Simulation summary

Task: estimate the transition-state theory on ωB97M-V//r²SCAN+rVV10 result for the reaction O-[C3H9Si]* + Si2Cl6 → O-Si(SiCl3)Cl2* + [C3H9Si]Cl at a full inhibitor layer of (dimethylamino)trimethylsilane (bound by SiMe3(NMe2) + H* → SiC3H9* + C2H7N; 2.8 per nm²), less one molecule per cell, on a-SiO₂ with a surface OH coverage of 4.1 per nm² (surface cell area 1.45 nm², p = 10 Pa) (remark: not checked against measurements; a higher saddle may lie on the way; one patch of a glass that a learned potential made; the slab has a lower form; with estimated vibrations).
Answer: log10 of the rate constant of the reaction from the adsorbed state in s⁻¹ (400 °C) -5.8